Cu [Fm-3m], C-O interstitial pair, pair at 2.75 Å in a cell of 108 lattice sites, bridged by 2 host atoms, 6 Cu in the first shell of C, 6 in that of O by PBEsol on rescaled r2SCAN geometries (remark: not checked against measurements) => binding energy Eb (positive values indicate an attractive interaction) -0.131 eV